Computed values

Ir on Zn's site in wurtzite ZnO in P63mc (net spin 0 μB at charge +3 and 1 μB at charge +2) was studied in r2SCAN (remark: one charge would lose its carrier to a band; from an extrapolated curve; such barriers missed their lab check, and real ones can be far lower), where its classical thermal barrier for electron capture from the 1D configuration-coordinate model, starting charge state +3 equals 0.05 eV.
Within r2SCAN, an In atom (bonded to 6 O; 2.56 Å from the defect) at interstitial H (charge -1; as a hydroxyl; nearest metals Ga at 2.5 Å, In at 2.6 Å, Zn at 2.6 Å, Zn at 3.0 Å and In at 3.1 Å) in amorphous 3:2:1 indium-gallium-zinc oxide (remark: such values missed their lab check, which had only other elements; a learned potential made the glass; it may ionize in a larger cell; metals trap two of the electrons, and in HSE06 such forms are almost never as stable as charge +1; includes a lasting rearrangement of the glass) is found to have a C_Q(¹¹⁵In) of 120 MHz and a ηQ of 0.88.
Within r2SCAN, the Mg_Hf–H_i center in monoclinic hafnium(IV) oxide in P21/c (net magnetization 1 μB (q = -2), 0 μB (q = -3), metastable geometry for q = -2) (remark: one charge is never the lowest (negative U); the pair isn't bound at some charges; one vibration describes it poorly; the host also self-traps holes; such values missed their lab check) is found to have a spectral width of the emission at T = 0 K (h⁺ capture, initial q = -3) of 0.47 eV.
the aqueous cleavage of the Si-O bond of Si(GeH3)3-OH (a cluster model of SiGe) by H3PO4 (3 further explicit waters, etchant at 1 mol/L, direct path with no adduct) was studied in r²SCAN-D4/SMD//B3LYP-D4 (remark: this method missed its lab check), where its free energy of the pre-reaction complex with respect to the isolated reactants at 25 °C equals 19.0 kJ mol⁻¹, its transition-state Gibbs energy measured from the separated reactants, for formation of one Si-O bond, breaking of another and transfer of H, 25 °C equals 70.1 kJ mol⁻¹ and its product-complex free energy at 25 °C, referenced to the free reactants equals 6.0 kJ mol⁻¹.
Within ωB97M-V//ωB97X-D3(BJ), gas-phase protolytic ligand exchange between Ti(CH3)Cl3 and (CH3)3CNH2 forming Ti((CH3)3CNH)(CH3)Cl2 and HCl (remark: this method missed its lab check on transition metals' reaction enthalpies) is found to have a reaction enthalpy ΔHr (298 K) of 53.1 kJ mol⁻¹, a reaction free energy ΔG at 100 °C and 1 bar of 60.9 kJ mol⁻¹, a reaction free energy ΔG at 200 °C and 1 bar of 63.6 kJ mol⁻¹, a reaction free energy ΔG at 300 °C and 1 bar of 66.3 kJ mol⁻¹ and a reaction free energy ΔG at 400 °C and 1 bar of 69.0 kJ mol⁻¹.
Si diffusing interstitially in rhombohedral lanthanum aluminium oxide (path: the lowest for long-range travel, charge +4) was studied in r2SCAN (remark: depends on the cell's size; not checked against measurements), where its Em equals 0.96 eV.
Within r²SCAN on r²SCAN+rVV10 geometries, intact adsorbed HfCl4 on hydroxylated α-Al2O3(1-102), with 4.1 terminal OH and 4.1 bridging OH per nm² (coverage 0.82 per nm²) (remark: a bond of the surface opens) is found to have an adsorption-induced vacuum level shift ΔE_vac (relative to the surface without adsorbate) of 1.17 eV.
Within optB88-vdW//rev-vdW-DF2, Al(C2H5)3 adsorbed on the C2H5-precovered Al-terminated Al3Ti(110) surface (5.0 C2H5/nm²) (lateral cell area: 1.4 nm²) (remark: the same calculation in rev-vdW-DF2 missed its lab check on clean surfaces; it may split as it lands) is found to have an E_ads (negative if bound) of -0.79 eV.
Within r2SCAN, the Be_Al–Ge_Al center in aluminium nitride (AlN) (charge 0, atom: N with 1 Ge at 1.86 Å, 2 Al at 1.90 Å and 1 Be at 1.92 Å, 1.9 Å from the defect) is found to have a QTAIM atomic charge of N in the ground state of -2.10 e and a Δq_Bader(N) relative to the pristine bulk of 0.31 e.
The point defect Y_Zr in m-zirconium(IV) oxide (charge +1, spin 1, about C1 symmetry, nucleus: O with 2 Zr at 2.01 to 2.14 Å and 1 Y at 2.17 Å, 2.83 Å from the atom with the most spin) was studied in PBEsol on HSE06 geometries (remark: a lower, rearranged state exists), where its ¹⁷O isotropic hyperfine coupling constant equals -2.94 MHz, its uniaxial hyperfine constant b of the oxygen-17 nucleus (A∥ = a + 2b) equals -4.78 MHz, its ¹⁷O quadrupole coupling constant equals -1.01 MHz and its site spin magnetisation (Voronoi-cell integration) equals 0.071 electrons.
Within LAK on r²SCAN geometries, an O atom (bonded to 2 In and 1 Zn; 1.97 Å from the defect) at an O vacancy (charge +2; the missing O was bonded to 3 In and 1 Ga; nearest metals In at 2.0 Å, In at 2.2 Å, Ga at 2.4 Å, In at 2.8 Å and Zn at 3.6 Å) in low-density amorphous structure of InGaZnO4 at 4.75 grams per cubic centimetre (remark: such values missed their lab check; a learned potential made the glass; includes a lasting rearrangement of the glass) is found to have an electric quadrupole coupling constant C_Q of the O-17 nucleus of 4.19 MHz.
Within LAK on r²SCAN geometries, an O atom (bonded to 2 Ga and 1 Zn; 2.62 Å from the defect) at an O vacancy holding one H (charge -1; as H on metal; the missing O was bonded to 3 Ga; nearest metals Ga at 1.2 Å, Ga at 1.8 Å, Ga at 2.8 Å, Ga at 2.9 Å and Zn at 3.5 Å) in amorphous gallium zinc oxide with an atomic Ga:Zn ratio of 2:1 (remark: such values missed their lab check; a learned potential made the glass; metals trap two of the electrons) is found to have an electric quadrupole coupling constant C_Q of the O-17 nucleus of 5.04 MHz.